Formula & Symmetry & Case & Functional & Remark & Substitutional energy [eV] \\
\hline
GeSb$_{4}$Se$_{4}$ & P-3m1, trigonal & germanium-site arsenic (AsGe), sublattice concentration 1/4 & r²SCAN+rVV10 & doubtful & 1.14 \\
HfNb2CN2 & I4mm & P substituting for C, 1 in 5 & PET-MAD-S 1.6 (machine-learned potential) & - & 1.44 \\
Ga$_{6}$Al$_{2}$N$_{3}$As$_{5}$ & P1, triclinic & nitrogen-site oxygen (ON) (site 2 of 3), sublattice concentration 1/6 & TM & doubtful: it includes the strain energy of another functional's geometry & -2.01 \\
Hf$_{3}$Ti$_{2}$C$_{5}$ & C2/m, monoclinic & titanium-site silver (AgTi), sublattice concentration 1/6 & OFR2 & doubtful: it includes the strain energy of another functional's geometry & 6.82 \\
La2IrGe3 & P6/mmm & Hf substituting for La (next to 12 Ge), 1 in 8 & r²SCAN & - & 2.60 \\
delafossite ScCuO2 & R-3m & Hf substituting for Cu, 1 in 7 & MS-PBEl & doubtful: it includes the strain energy of another functional's geometry & -0.50 \\
sinoite (Si$_{2}$N$_{2}$O) & - & silicon-site manganese (MnSi), sublattice concentration 1/16 & mBEEF & doubtful: it includes the strain energy of another functional's geometry & 4.24 \\
In7P3As4 & R3 & Sn substituting for As (site 2 of 2), 1 in 8 & HSE & doubtful: it includes the strain energy of another functional's geometry & 2.04 \\
MgY$_{2}$Sn$_{9}$ & P4/mmm, tetragonal & yttrium-site hafnium (HfY), sublattice concentration 1/4 & GGA-PBEsol & - & 1.83 \\
LuLi$_{2}$KSb$_{2}$ & P$\bar{3}$m1 & Na$_\text{Li}$, 1 of 18 replaced & rMS-RPBEl & doubtful: it includes the strain energy of another functional's geometry & 0.55 \\
KNa$_{2}$Cu$_{3}$P$_{2}$ & R-3m, rhombohedral & copper-site zinc (ZnCu), sublattice concentration 1/12 & MACE-MPA-0 (machine-learned potential) & - & 0.16 \\
V$_{2}$Pd$_{8}$As & P-1, triclinic & palladium-site gold ($\mathrm{Au_{Pd}}$) (next to 1 As), sublattice concentration 1/24 & HSE & - & 0.70 \\
Ca2CuGe2 & C2/m & Ta substituting for Ca (11-fold site), 1 in 12 & HSE & - & 2.28 \\
NiAl$_{2}$O$_{4}$ & I4$_{1}$/amd, tetragonal & nickel-site manganese (MnNi), sublattice concentration 1/4 & GGA-PBEsol & - & -1.76 \\
Tl2BiAsTe4 & P2/m & Sn substituting for As, 1 in 4 & MACE-MPA-0 (machine-learned potential) & - & -0.79 \\
In$_{3}$Ga$_{3}$SSe$_{5}$ & - & gallium-site lead (PbGa) (next to 1 In, 2 S and 1 Se) in a sheet, sublattice concentration 1/9 & r²SCAN+rVV10 & doubtful: it includes the strain energy of another functional's geometry & 1.46 \\
In8SeS7 & Pm & O substituting for S (site 4 of 7), 1 in 14 & GGA-PBEsol & doubtful: it relaxed to a cell whose proportions differ from the given one's by over 8% & -1.08 \\
ScInGaN3 & Cc & Y substituting for Sc, 1 in 6 & GGA-PBEsol & - & 0.47 \\
MnCrF$_{5}$ & C2/c, monoclinic & manganese-site aluminum (AlMn), sublattice concentration 1/4 & r²SCAN & doubtful & -1.46 \\
W$_{2}$MoAl & Ama2, orthorhombic & molybdenum-site vanadium, sublattice concentration 1/8 & GGA-PBEsol & - & -0.13 \\
Mg$_{5}$In & C2/m, monoclinic & magnesium-site calcium (CaMg) (site 3 of 3), sublattice concentration 1/45 & mBEEF & doubtful: it includes the strain energy of another functional's geometry & 0.05 \\
MgGa & Cmcm, orthorhombic & magnesium-site indium (InMg), sublattice concentration 1/12 & mBEEF & doubtful: it includes the strain energy of another functional's geometry & 0.53 \\
TaMo4Se10 & P1 & V substituting for Mo (site 3 of 4), 1 in 8 & rVV10 & - & -0.06 \\
CdZnS$_{2}$ & Cm, monoclinic & cadmium-site gallium (GaCd) (site 1 of 2), sublattice concentration 1/8 & HSE & doubtful: it includes the strain energy of another functional's geometry & 1.42 \\
Mg$_{2}$PdO$_{4}$ & Cmmm, orthorhombic & palladium-site copper (CuPd), sublattice concentration 1/4 & r²SCAN & - & 0.65 \\
Ga6PAs5 & Pm & Te substituting for As (site 3 of 5), 1 in 10 & PET-OMat-S (machine-learned potential) & - & 0.46 \\
ScTaFe$_{4}$ & F-43m, cubic & tantalum-site zirconium (ZrTa), sublattice concentration 1/4 & GGA-PBEsol & - & -0.40 \\
LaIrO4 & P21/c & Rh substituting for Ir, 1 in 4 & GGA-PBEsol & doubtful & 0.17 \\
Mg$_{2}$ZnWO$_{6}$ & R3, rhombohedral & magnesium-site calcium (CaMg) (site 2 of 2), sublattice concentration 1/8 & DFT-LDA & doubtful: it includes the strain energy of another functional's geometry & -0.58 \\
VCo$_{2}$NiSi$_{5}$ & P3m1, trigonal & silicon-site germanium ($\mathrm{Ge_{Si}}$) (site 1 of 5), sublattice concentration 1/20 & SevenNet-l3i5 (machine-learned potential) & - & 0.59 \\
Cs$_{2}$AlF$_{5}$ & P4/mmm, tetragonal & aluminum-site silicon (SiAl), sublattice concentration 1/4 & N12 & - & 4.28 \\
Nb$_{2}$V$_{2}$C$_{3}$ & R3m, rhombohedral & carbon-site boron ($\mathrm{B_{C}}$) (site 1 of 3), sublattice concentration 1/12 & r²SCAN+SOC & - & 0.48 \\